| Crystal | Symmetry | System | Method | Result |
|---|---|---|---|---|
| tetragonal Al$_2$GaCo$_5$B$_2$ | P4/mbm, #127 | neutral Co vacancy defect (v$_{\mathrm{Co}}$), site 8j at 0.07 0.22 0.5, Co-rich | DFT (r2SCAN) | unrelaxed formation energy E$_f$ 1.60 eV; ΔM$_{tot}$ 0.9 μ_B |
| La2CuMnSe5 | Cmc21 | neutral La vacancy, site 4a at 0 0.12 0, La-rich | DFT (r2SCAN) | unrelaxed formation energy E$_f$ 7.17 eV; ΔM$_{tot}$ -2.6 μ_B |
| rhombohedral RhCaBa$_3$O$_6$ | R-3c, #167 | neutral O vacancy defect (v$_{\mathrm{O}}$), O-rich | DFT (r2SCAN) | unrelaxed formation energy E$_f$ 4.15 eV; ΔM$_{tot}$ -2 μ_B |
| CuAu-ordered In$_{0.5}$Ga$_{0.5}$P | P-4m2, #115 | neutral In vacancy defect (v$_{\mathrm{In}}$), In-rich | DFT (r2SCAN) | unrelaxed formation energy E$_f$ 4.68 eV |